* PtU (001) surface (Cmcm), 7.9 Å thick layer: DFT-r2SCAN electronic density of states near the Fermi level (within about 0.2 eV) 1.403 states/eV per atom, spin polarization around the Fermi energy 28.04 %, maximum site-projected spin moment 2.486 Bohr magnetons
* Sn8Te5S3 (Cm): r2SCAN+rVV10 electron band mass 0.18 m₀